1. BiSc4Te3 (Cmmm): r²SCAN+rVV10 elastic stiffness C11 114 GPa, elastic stiffness C12 19.6 GPa, elastic stiffness C13 72.0 GPa, elastic stiffness C22 167 GPa, elastic stiffness C23 19.1 GPa, elastic stiffness C33 113 GPa